[r²SCAN] ZrN [Fm-3m, No. 225], isotropic in-plane tensile strain, (100) orientation, out-of-plane lattice spacing optimized (remark: past the first instability in r2SCAN): stiffness of the softest long-wavelength acoustic wave (at 10% biaxial strain) = 47.2 GPa, stiffness of the softest long-wavelength acoustic wave (at 12% biaxial strain) = 20.2 GPa
[r²SCAN] InP [P63mc], wurtzite structure, in shear on (0001) along [1-100], other stresses relaxed: stiffness of the softest long-wavelength acoustic wave (at 28% shear strain) = 6.5 GPa
[r²SCAN] BaSnO3 [Pm-3m], cubic perovskite structure, in tension along [100], other stresses relaxed (remark: past the first instability in r2SCAN): stiffness of the softest long-wavelength acoustic wave (at 7.5% tensile strain) = 66.5 GPa, stiffness of the softest long-wavelength acoustic wave (at 10% tensile strain) = 55.1 GPa, stiffness of the softest long-wavelength acoustic wave (at 17.5% tensile strain) = 22.5 GPa
[r²SCAN] VC [Fm-3m, No. 225], [100] tensile deformation with full transverse and shear relaxation (remark: past the first instability in r2SCAN): stiffness of the softest long-wavelength acoustic wave (at 5% tensile strain) = 177.7 GPa, stiffness of the softest long-wavelength acoustic wave (at 7.5% tensile strain) = 145.0 GPa, stiffness of the softest long-wavelength acoustic wave (at 10% tensile strain) = 107.4 GPa, stiffness of the softest long-wavelength acoustic wave (at 15% tensile strain) = 29.9 GPa
[r²SCAN] SnAu [P63/mmc, No. 194], NiAs prototype, fully relaxed shear in the (10-10)[-12-10] slip system: stiffness of the softest long-wavelength acoustic wave (at 21% shear strain) = 2.3 GPa, stiffness of the softest long-wavelength acoustic wave (at 28% shear strain) = 3.0 GPa
[r²SCAN] BeO [P63mc], wurtzite structure, in tension along [2-1-10], other stresses relaxed (remark: past the first instability in r2SCAN): stiffness of the softest long-wavelength acoustic wave (at 22.5% tensile strain) = -932.6 GPa
[r²SCAN] GaN [F-43m, No. 216], [100] tensile deformation with full transverse and shear relaxation (remark: past the first instability in r2SCAN): stiffness of the softest long-wavelength acoustic wave (at 35% tensile strain) = -3.7 GPa, stiffness of the softest long-wavelength acoustic wave (at 37.5% tensile strain) = -16.6 GPa
[r²SCAN] Ru [Fm-3m, No. 225], stretched along [100] with all other stress components relaxed to a constant 4 GPa hydrostatic pressure, stress and strain in excess of their hydrostatic values: stiffness of the softest long-wavelength acoustic wave (at 5% tensile strain) = 126.3 GPa
[r²SCAN] W [Pm-3n], A15 structure, in shear on (011) along [100], other stresses relaxed: stiffness of the softest long-wavelength acoustic wave (at 24.5% shear strain) = 11.9 GPa
[r²SCAN] BaZrO3 [Pm-3m], cubic perovskite structure, in tension along [111], other stresses relaxed (remark: past the first instability in r2SCAN): stiffness of the softest long-wavelength acoustic wave (at 7.5% tensile strain) = 82.9 GPa, stiffness of the softest long-wavelength acoustic wave (at 10% tensile strain) = 79.2 GPa, stiffness of the softest long-wavelength acoustic wave (at 17.5% tensile strain) = 57.3 GPa, stiffness of the softest long-wavelength acoustic wave (at 27.5% tensile strain) = 25.8 GPa, stiffness of the softest long-wavelength acoustic wave (at 42.5% tensile strain) = -9.3 GPa
[r²SCAN] Si2N2O [Cmc21, No. 36], sinoite, cell setting a > b > c, stretched along [100] with the remaining stresses relaxed (remark: past the first instability in r2SCAN): stiffness of the softest long-wavelength acoustic wave (at 30% tensile strain) = 27.4 GPa